First-principles data

| formula | symmetry | system | theory | result |
|---|---|---|---|---|
| Sr2Cu | - | (110) film, about 8 Å thick | r²SCAN | N(E) within ~0.2 eV of EF 0.987 states/eV per atom |
| PtPdCu2 | Fm-3m | (110) surface, 4.2 Å film | DFT-LDA | N(E) within ~0.2 eV of EF 1.332 states/eV per atom |
| Ti4CuGaN2 | P-6m2 | - | GGA-PBEsol | N(E) within ~0.2 eV of EF 0.601 states/eV per atom; Voigt–Reuss–Hill shear modulus 66.86 GPa; polycrystalline Young's modulus (Hill) 177.3 GPa; C11 309.0 GPa; C12 95.13 GPa; C13 109.1 GPa |
| Hf2ZrTiN4 | C2/m | (010) surface, 6.3 Å film | DFT-LDA | N(E) within ~0.2 eV of EF 0.504 states/eV per atom |
| cubic BaNiSb (001) | P2_13 | 13.6-Å-thick slab | MS0 | N(E) within ~0.2 eV of EF 0.579 states/eV per atom |
| L21-TiNi2Al (110) | - | 6.2-Å-thick slab | r2SCAN+rVV10 | N(E) within ~0.2 eV of EF 0.551 states/eV per atom |
| cubic BaAgAlH6 | F-43m | - | GGA-PBEsol | N(E) within ~0.2 eV of EF 0.061 states/eV per atom |
| monoclinic PtNi3Si4 (001) | P2_1/m | 11.3-Å-thick slab | r²SCAN | N(E) within ~0.2 eV of EF 0.309 states/eV per atom |